Q: What does LAK with a full core hole on r²SCAN geometries give for an O atom (neighbours Ga at 1.82 Å (which has 3 O), Zn at 1.97 Å (4 O), In at 2.26 Å (6 O); 1.74 Å from the defect) at an O vacancy (charge 0; the missing O was bonded to 1 In, 1 Ga and 1 Zn; nearest metals Ga at 1.4 Å, Zn at 2.0 Å, In at 2.0 Å, In at 3.3 Å and Zn at 3.4 Å) in amorphous mixed oxide of indium, gallium and zinc in the atomic proportions 2:3:1 (broadening = 1 eV, energy calibrated to expt. ZnO peak) (remark: not checked against measurements; a learned potential made the glass)?
A: The O K-edge absorption cross section at the 1st of 4 peaks is 0.97 Mb, the O K-edge absorption cross section at the 2nd of 4 peaks is 0.77 Mb, the σ$_{abs}$ at the 3rd of 4 O K-edge peaks is 0.57 Mb and the oxygen K-edge X-ray absorption cross section at peak 4 of 4 is 0.56 Mb.

Q: What does r²SCAN with half a core hole give for an O atom (neighbours Zn at 1.95 Å (which has 4 O), Zn at 2.03 Å (5 O), Zn at 2.11 Å (4 O), In at 2.19 Å (5 O); 1.75 Å from the defect) at an O vacancy (charge +2; the missing O was bonded to 1 In and 2 Zn; nearest metals Zn at 2.2 Å, In at 2.2 Å, Zn at 2.2 Å, Zn at 2.5 Å and Zn at 2.8 Å) in amorphous In-Zn oxide (In:Zn = 1:3) (1 eV broadening, energy scale calibrated to ZnO's measured peak) (remark: not checked against measurements; a learned potential made the glass)?
A: The O K-edge absorption cross section at the 1st of 4 peaks is 0.99 Mb, the O K-edge absorption cross section at the 2nd of 4 peaks is 0.98 Mb, the σ$_{abs}$ at the 3rd of 4 O K-edge peaks is 0.69 Mb and the oxygen K-edge X-ray absorption cross section at peak 4 of 4 is 0.50 Mb.

Q: What does LAK with a full core hole on r²SCAN geometries give for an O atom (neighbours Ga at 1.83 Å (which has 5 O), Ga at 1.86 Å (5 O), In at 2.17 Å (6 O)) in amorphous indium-gallium oxide (1:2 In:Ga) (quenched, defect-free, sample ID 6, 1 eV broadening applied, energy calibrant: measured ZnO peak) (remark: not checked against measurements; a learned potential made the glass)?
A: The O K-edge absorption cross section at the 1st of 3 peaks is 0.91 Mb, the O K-edge absorption cross section at the 2nd of 3 peaks is 0.68 Mb and the σ$_{abs}$ at the 3rd of 3 O K-edge peaks is 0.99 Mb.

Task: estimate the r²SCAN with a full core hole result for an O atom (neighbours Ga at 1.88 Å (which has 4 O), Ga at 1.88 Å (4 O), Zn at 1.95 Å (4 O)) in amorphous gallium-zinc oxide (1:2 Ga:Zn) (quenched, defect-free, sample ID 5, 1 eV broadening applied, energy calibrant: measured ZnO peak) (remark: not checked against measurements; a learned potential made the glass).
Answer: O K-edge absorption cross section at the 1st of 4 peaks 1.40 Mb, O K-edge absorption cross section at the 2nd of 4 peaks 0.70 Mb, σ$_{abs}$ at the 3rd of 4 O K-edge peaks 0.69 Mb and oxygen K-edge X-ray absorption cross section at peak 4 of 4 0.55 Mb

Task: estimate the r²SCAN with half a core hole result for an O atom (neighbours Zn at 1.97 Å (which has 4 O), Zn at 2.02 Å (4 O), Zn at 2.02 Å (4 O), In at 2.14 Å (5 O)) in amorphous In-Zn oxide (In:Zn = 1:5) (defect-free, quenched sample 4, 1 eV broadening, energy scale calibrated to ZnO's measured peak) (remark: not checked against measurements; a learned potential made the glass).
Answer: O K-edge absorption cross section at the 1st of 3 peaks 1.03 Mb, O K-edge absorption cross section at the 2nd of 3 peaks 0.85 Mb and σ$_{abs}$ at the 3rd of 3 O K-edge peaks 0.74 Mb

Task: estimate the r²SCAN with a full core hole result for the mean spectrum of 8 random O atoms in amorphous indium-zinc oxide (2:1 In:Zn) (quenched, defect-free, sample ID 5, 1 eV broadening applied, energy calibrant: measured ZnO peak) (remark: not checked against measurements; a learned potential made the glass).
Answer: O K-edge XAS cross section at the maximum of the sole peak 0.87 Mb

Q: What does LAK with a full core hole on r²SCAN geometries give for an O atom (of a hydroxyl; neighbours Ga at 1.88 Å (which has 4 O), In at 2.11 Å (4 O); H at 1.005 Å; 1.0 Å from the defect) at interstitial H (charge +1; as a hydroxyl; nearest metals Ga at 2.4 Å, Ga at 2.5 Å, In at 2.6 Å, Ga at 2.7 Å and In at 3.0 Å) in amorphous mixed oxide of indium, gallium and zinc in the atomic proportions 1:2:1 (broadening = 1 eV, energy calibrated to expt. ZnO peak) (remark: not checked against measurements; a learned potential made the glass)?
A: The O K-edge absorption cross section at the 1st of 2 peaks is 1.02 Mb and the O K-edge absorption cross section at the 2nd of 2 peaks is 1.44 Mb.

Q: What does r²SCAN with a full core hole give for an O atom (neighbours Ga at 1.87 Å (which has 4 O), Ga at 1.95 Å (6 O), In at 2.07 Å (5 O)) in amorphous InGaZnO$_{4}$ cooled from the melt at 3 K/ps (quenched, defect-free, sample ID 5, 1 eV broadening applied, energy calibrant: measured ZnO peak) (remark: not checked against measurements; a learned potential made the glass)?
A: The O K-edge absorption cross section at the 1st of 4 peaks is 1.03 Mb, the O K-edge absorption cross section at the 2nd of 4 peaks is 0.91 Mb, the σ$_{abs}$ at the 3rd of 4 O K-edge peaks is 0.70 Mb and the oxygen K-edge X-ray absorption cross section at peak 4 of 4 is 0.35 Mb.

Task: estimate the r²SCAN with a full core hole result for an O atom (neighbours Zn at 1.92 Å (which has 4 O), Zn at 1.96 Å (4 O), Zn at 1.96 Å (4 O), Zn at 2.00 Å (4 O)) in amorphous gallium-zinc oxide (1:5 Ga:Zn) (quenched, defect-free, sample ID 7, 1 eV broadening applied, energy calibrant: measured ZnO peak) (remark: not checked against measurements; a learned potential made the glass).
Answer: O K-edge absorption cross section at the 1st of 4 peaks 0.92 Mb, O K-edge absorption cross section at the 2nd of 4 peaks 1.09 Mb, σ$_{abs}$ at the 3rd of 4 O K-edge peaks 0.48 Mb and oxygen K-edge X-ray absorption cross section at peak 4 of 4 0.44 Mb

Q: What does r²SCAN with half a core hole give for an O atom (neighbours Ga at 1.82 Å (which has 4 O), Zn at 1.93 Å (3 O), In at 2.11 Å (6 O)) in amorphous In-Ga-Zn oxide (In:Ga:Zn = 1:4:1) (defect-free, quenched sample 4, 1 eV broadening, energy scale calibrated to ZnO's measured peak) (remark: not checked against measurements; a learned potential made the glass)?
A: The O K-edge absorption cross section at the 1st of 3 peaks is 1.17 Mb, the O K-edge absorption cross section at the 2nd of 3 peaks is 0.98 Mb and the σ$_{abs}$ at the 3rd of 3 O K-edge peaks is 0.55 Mb.

Q: What does r²SCAN with half a core hole give for an O atom (neighbours Ga at 1.88 Å (which has 5 O), Zn at 1.91 Å (4 O), Ga at 2.01 Å (5 O)) in amorphous gallium-zinc oxide (5:1 Ga:Zn) (quenched, defect-free, sample ID 3, 1 eV broadening applied, energy calibrant: measured ZnO peak) (remark: not checked against measurements; a learned potential made the glass)?
A: The O K-edge absorption cross section at the 1st of 2 peaks is 0.95 Mb and the O K-edge absorption cross section at the 2nd of 2 peaks is 1.12 Mb.

Task: estimate the LAK with a full core hole on r²SCAN geometries result for an O atom (of a hydroxyl; neighbours Ga at 2.10 Å (which has 6 O), In at 2.13 Å (6 O), In at 2.33 Å (5 O); H at 0.980 Å; 0.98 Å from the defect) at interstitial H (charge +1; as a hydroxyl; nearest metals Ga at 2.3 Å, In at 2.4 Å, Ga at 2.5 Å, In at 2.7 Å and Ga at 2.8 Å) in amorphous indium-gallium oxide (1:5 In:Ga) (broadening = 1 eV, energy calibrated to expt. ZnO peak) (remark: not checked against measurements; a learned potential made the glass).
Answer: O K-edge absorption cross section at the 1st of 3 peaks 0.60 Mb, O K-edge absorption cross section at the 2nd of 3 peaks 1.43 Mb and σ$_{abs}$ at the 3rd of 3 O K-edge peaks 1.02 Mb

Q: What does r²SCAN with half a core hole give for an O atom (neighbours Zn at 1.86 Å (which has 5 O), Ga at 1.88 Å (5 O), Zn at 1.94 Å (5 O)) in amorphous gallium-zinc oxide (1:1 Ga:Zn) (quenched, defect-free, sample ID 8, 1 eV broadening applied, energy calibrant: measured ZnO peak) (remark: not checked against measurements; a learned potential made the glass)?
A: The O K-edge absorption cross section at the 1st of 2 peaks is 1.12 Mb and the O K-edge absorption cross section at the 2nd of 2 peaks is 0.51 Mb.

Task: estimate the LAK with a full core hole on r²SCAN geometries result for an O atom (neighbours In at 2.08 Å (which has 4 O), In at 2.11 Å (5 O), In at 2.17 Å (6 O)) in In$_{2}$O$_{3}$ (amorphous) (quenched, defect-free, sample ID 7, 1 eV broadening applied, energy calibrant: measured ZnO peak) (remark: not checked against measurements; a learned potential made the glass).
Answer: O K-edge absorption cross section at the 1st of 3 peaks 0.83 Mb, O K-edge absorption cross section at the 2nd of 3 peaks 0.79 Mb and σ$_{abs}$ at the 3rd of 3 O K-edge peaks 0.32 Mb

Task: estimate the r²SCAN with a full core hole result for an O atom (neighbours In at 2.13 Å (which has 5 O), In at 2.16 Å (6 O), In at 2.21 Å (6 O), In at 2.35 Å (5 O)) in amorphous mixed oxide of indium, gallium and zinc in the atomic proportions 3:2:1 (quenched, defect-free, sample ID 4, 1 eV broadening applied, energy calibrant: measured ZnO peak) (remark: not checked against measurements; a learned potential made the glass).
Answer: O K-edge absorption cross section at the 1st of 3 peaks 1.19 Mb, O K-edge absorption cross section at the 2nd of 3 peaks 0.72 Mb and σ$_{abs}$ at the 3rd of 3 O K-edge peaks 0.72 Mb

Q: What does LAK with a full core hole on r²SCAN geometries give for an O atom (neighbours Ga at 1.81 Å (which has 4 O), Zn at 2.01 Å (3 O), In at 2.43 Å (6 O), In at 2.51 Å (6 O); 3.15 Å from the defect) at an O vacancy (charge 0; the missing O was bonded to 3 In and 1 Zn; nearest metals In at 1.7 Å, Zn at 1.8 Å, In at 2.1 Å, In at 2.6 Å and Zn at 3.5 Å) in amorphous mixed oxide of indium, gallium and zinc in the atomic proportions 2:1:2 (broadening = 1 eV, energy calibrated to expt. ZnO peak) (remark: not checked against measurements; a learned potential made the glass)?
A: The O K-edge absorption cross section at the 1st of 2 peaks is 1.04 Mb and the O K-edge absorption cross section at the 2nd of 2 peaks is 0.62 Mb.

Q: What does LAK with a full core hole on r²SCAN geometries give for an O atom (neighbours In at 2.07 Å (which has 5 O), In at 2.08 Å (5 O), In at 2.11 Å (6 O)) in amorphous In-Ga oxide (In:Ga = 2:1) (defect-free, quenched sample 6, 1 eV broadening, energy scale calibrated to ZnO's measured peak) (remark: not checked against measurements; a learned potential made the glass)?
A: The O K-edge absorption cross section at the 1st of 5 peaks is 1.24 Mb, the O K-edge absorption cross section at the 2nd of 5 peaks is 0.53 Mb, the σ$_{abs}$ at the 3rd of 5 O K-edge peaks is 0.64 Mb, the oxygen K-edge X-ray absorption cross section at peak 4 of 5 is 0.44 Mb and the oxygen K-edge X-ray absorption cross section at peak 5 of 5 is 0.45 Mb.

Q: What does r²SCAN with half a core hole give for an O atom (neighbours Zn at 1.92 Å (which has 4 O), In at 2.03 Å (5 O), In at 2.08 Å (6 O)) in amorphous In-Zn oxide (In:Zn = 1:2) (defect-free, quenched sample 2, 1 eV broadening, energy scale calibrated to ZnO's measured peak) (remark: not checked against measurements; a learned potential made the glass)?
A: The O K-edge absorption cross section at the 1st of 3 peaks is 0.85 Mb, the O K-edge absorption cross section at the 2nd of 3 peaks is 0.93 Mb and the σ$_{abs}$ at the 3rd of 3 O K-edge peaks is 0.68 Mb.

Task: estimate the r²SCAN with half a core hole result for an O atom (neighbours Ga at 1.83 Å (which has 4 O), In at 2.13 Å (5 O), In at 2.16 Å (5 O)) in amorphous mixed oxide of indium, gallium and zinc in the atomic proportions 2:1:1 (quenched, defect-free, sample ID 7, 1 eV broadening applied, energy calibrant: measured ZnO peak) (remark: not checked against measurements; a learned potential made the glass).
Answer: O K-edge absorption cross section at the 1st of 4 peaks 0.91 Mb, O K-edge absorption cross section at the 2nd of 4 peaks 1.14 Mb, σ$_{abs}$ at the 3rd of 4 O K-edge peaks 1.02 Mb and oxygen K-edge X-ray absorption cross section at peak 4 of 4 0.50 Mb

Task: estimate the r²SCAN with a full core hole result for an O atom (neighbours In at 2.09 Å (which has 5 O), In at 2.10 Å (6 O), In at 2.13 Å (5 O)) in amorphous indium-zinc oxide (5:1 In:Zn) (quenched, defect-free, sample ID 6, 1 eV broadening applied, energy calibrant: measured ZnO peak) (remark: not checked against measurements; a learned potential made the glass).
Answer: O K-edge absorption cross section at the 1st of 3 peaks 1.05 Mb, O K-edge absorption cross section at the 2nd of 3 peaks 0.66 Mb and σ$_{abs}$ at the 3rd of 3 O K-edge peaks 0.69 Mb

Q: What does r²SCAN with a full core hole give for an O atom (neighbours Ga at 1.85 Å (which has 4 O), Ga at 1.94 Å (5 O), Ga at 1.99 Å (4 O), Ga at 2.25 Å (5 O)) in amorphous Ga-Zn oxide (Ga:Zn = 2:1) (defect-free, quenched sample 4, 1 eV broadening, energy scale calibrated to ZnO's measured peak) (remark: not checked against measurements; a learned potential made the glass)?
A: The O K-edge absorption cross section at the 1st of 4 peaks is 1.36 Mb, the O K-edge absorption cross section at the 2nd of 4 peaks is 1.01 Mb, the σ$_{abs}$ at the 3rd of 4 O K-edge peaks is 0.96 Mb and the oxygen K-edge X-ray absorption cross section at peak 4 of 4 is 0.36 Mb.

Task: estimate the LAK with a full core hole on r²SCAN geometries result for an O atom (neighbours Ga at 1.82 Å (which has 4 O), Ga at 1.84 Å (4 O), Zn at 1.97 Å (4 O)) in amorphous mixed oxide of indium, gallium and zinc in the atomic proportions 1:3:6 (quenched, defect-free, sample ID 6, 1 eV broadening applied, energy calibrant: measured ZnO peak) (remark: not checked against measurements; a learned potential made the glass).
Answer: O K-edge absorption cross section at the 1st of 2 peaks 1.16 Mb and O K-edge absorption cross section at the 2nd of 2 peaks 0.34 Mb

Task: estimate the r²SCAN with half a core hole result for an O atom (neighbours Zn at 2.00 Å (which has 4 O), In at 2.14 Å (5 O), In at 2.15 Å (5 O), In at 2.36 Å (6 O)) in amorphous mixed oxide of indium, gallium and zinc in the atomic proportions 4:1:1 (quenched, defect-free, sample ID 6, 1 eV broadening applied, energy calibrant: measured ZnO peak) (remark: not checked against measurements; a learned potential made the glass).
Answer: O K-edge absorption cross section at the 1st of 2 peaks 1.27 Mb and O K-edge absorption cross section at the 2nd of 2 peaks 0.95 Mb

Task: estimate the r²SCAN with a full core hole result for an O atom (neighbours Zn at 1.92 Å (which has 4 O), Zn at 1.97 Å (4 O), Zn at 2.03 Å (3 O), Zn at 2.04 Å (4 O); 3.44 Å from the defect) at an O vacancy (charge 0; the missing O was bonded to 4 Zn; nearest metals Zn at 1.6 Å, Zn at 1.9 Å, Zn at 1.9 Å, Zn at 3.0 Å and In at 3.6 Å) in amorphous mixed oxide of indium, gallium and zinc in the atomic proportions 1:1:4 (broadening = 1 eV, energy calibrated to expt. ZnO peak) (remark: not checked against measurements; a learned potential made the glass).
Answer: O K-edge absorption cross section at the 1st of 2 peaks 1.26 Mb and O K-edge absorption cross section at the 2nd of 2 peaks 0.33 Mb

Task: estimate the LAK with a full core hole on r²SCAN geometries result for an O atom (neighbours Ga at 1.86 Å (which has 4 O), Ga at 2.09 Å (4 O), In at 2.17 Å (6 O), In at 2.33 Å (6 O); 2.36 Å from the defect) at an O vacancy (charge 0; the missing O was bonded to 1 In and 2 Ga; nearest metals In at 1.5 Å, Ga at 1.6 Å, Ga at 2.4 Å, Zn at 2.7 Å and In at 3.4 Å) in amorphous In-Ga-Zn oxide (In:Ga:Zn = 3:1:1) (1 eV broadening, energy scale calibrated to ZnO's measured peak) (remark: not checked against measurements; a learned potential made the glass).
Answer: O K-edge absorption cross section at the 1st of 2 peaks 1.16 Mb and O K-edge absorption cross section at the 2nd of 2 peaks 1.03 Mb

Task: estimate the r²SCAN with a full core hole result for an O atom (neighbours In at 2.12 Å (which has 6 O), In at 2.24 Å (6 O), In at 2.24 Å (6 O), Zn at 2.48 Å (5 O)) in amorphous In-Ga-Zn oxide (In:Ga:Zn = 5:1:3) (defect-free, quenched sample 6, 1 eV broadening, energy scale calibrated to ZnO's measured peak) (remark: not checked against measurements; a learned potential made the glass).
Answer: O K-edge absorption cross section at the 1st of 4 peaks 1.16 Mb, O K-edge absorption cross section at the 2nd of 4 peaks 0.63 Mb, σ$_{abs}$ at the 3rd of 4 O K-edge peaks 0.64 Mb and oxygen K-edge X-ray absorption cross section at peak 4 of 4 0.38 Mb

Task: estimate the LAK with a full core hole on r²SCAN geometries result for an O atom (neighbours Ga at 1.84 Å (which has 4 O), Ga at 1.87 Å (5 O), Ga at 2.01 Å (5 O)) in amorphous indium-gallium oxide (1:1 In:Ga) (quenched, defect-free, sample ID 5, 1 eV broadening applied, energy calibrant: measured ZnO peak) (remark: not checked against measurements; a learned potential made the glass).
Answer: O K-edge absorption cross section at the 1st of 2 peaks 1.33 Mb and O K-edge absorption cross section at the 2nd of 2 peaks 0.56 Mb

Q: What does LAK with a full core hole on r²SCAN geometries give for an O atom (neighbours Ga at 1.90 Å (which has 5 O), In at 2.12 Å (5 O), In at 2.18 Å (6 O)) in amorphous In-Ga oxide (In:Ga = 3:1) (defect-free, quenched sample 8, 1 eV broadening, energy scale calibrated to ZnO's measured peak) (remark: not checked against measurements; a learned potential made the glass)?
A: The O K-edge absorption cross section at the 1st of 4 peaks is 1.15 Mb, the O K-edge absorption cross section at the 2nd of 4 peaks is 0.74 Mb, the σ$_{abs}$ at the 3rd of 4 O K-edge peaks is 0.71 Mb and the oxygen K-edge X-ray absorption cross section at peak 4 of 4 is 0.38 Mb.

Task: estimate the r²SCAN with a full core hole result for an O atom (neighbours Zn at 2.04 Å (which has 4 O), In at 2.11 Å (6 O), In at 2.30 Å (6 O), In at 2.36 Å (6 O)) in amorphous mixed oxide of indium, gallium and zinc in the atomic proportions 5:1:6 (quenched, defect-free, sample ID 7, 1 eV broadening applied, energy calibrant: measured ZnO peak) (remark: not checked against measurements; a learned potential made the glass).
Answer: O K-edge absorption cross section at the 1st of 2 peaks 1.34 Mb and O K-edge absorption cross section at the 2nd of 2 peaks 0.66 Mb

Task: estimate the r²SCAN with a full core hole result for an O atom (neighbours Zn at 2.00 Å (which has 4 O), Zn at 2.02 Å (4 O), Zn at 2.07 Å (4 O), In at 2.12 Å (4 O); 2.32 Å from the defect) at an O vacancy (charge +2; the missing O was bonded to 2 In and 1 Zn; nearest metals Zn at 2.1 Å, In at 2.4 Å, In at 2.8 Å, Zn at 3.1 Å and Zn at 3.1 Å) in amorphous In-Ga-Zn oxide (In:Ga:Zn = 2:1:3) (1 eV broadening, energy scale calibrated to ZnO's measured peak) (remark: not checked against measurements; a learned potential made the glass; includes a lasting rearrangement of the glass).
Answer: O K-edge absorption cross section at the 1st of 2 peaks 1.14 Mb and O K-edge absorption cross section at the 2nd of 2 peaks 0.96 Mb

Q: What does LAK with a full core hole on r²SCAN geometries give for an O atom (neighbours Zn at 1.93 Å (which has 4 O), Zn at 1.95 Å (4 O), Zn at 1.98 Å (4 O), In at 2.29 Å (6 O)) in amorphous indium-zinc oxide (1:1 In:Zn) (quenched, defect-free, sample ID 5, 1 eV broadening applied, energy calibrant: measured ZnO peak) (remark: not checked against measurements; a learned potential made the glass)?
A: The O K-edge absorption cross section at the 1st of 4 peaks is 0.82 Mb, the O K-edge absorption cross section at the 2nd of 4 peaks is 1.00 Mb, the σ$_{abs}$ at the 3rd of 4 O K-edge peaks is 0.59 Mb and the oxygen K-edge X-ray absorption cross section at peak 4 of 4 is 0.44 Mb.

Q: What does r²SCAN with a full core hole give for an O atom (neighbours Ga at 1.93 Å (which has 4 O), Zn at 2.02 Å (4 O), Zn at 2.02 Å (4 O), In at 2.11 Å (4 O); 3.98 Å from the defect) at an O vacancy (charge 0; the missing O was bonded to 1 In, 2 Ga and 1 Zn; nearest metals In at 1.6 Å, Ga at 2.0 Å, Zn at 2.1 Å, Ga at 2.2 Å and Zn at 3.6 Å) in amorphous In-Ga-Zn oxide (In:Ga:Zn = 1:3:2) (1 eV broadening, energy scale calibrated to ZnO's measured peak) (remark: not checked against measurements; a learned potential made the glass)?
A: The O K-edge absorption cross section at the 1st of 4 peaks is 0.93 Mb, the O K-edge absorption cross section at the 2nd of 4 peaks is 1.10 Mb, the σ$_{abs}$ at the 3rd of 4 O K-edge peaks is 0.71 Mb and the oxygen K-edge X-ray absorption cross section at peak 4 of 4 is 0.54 Mb.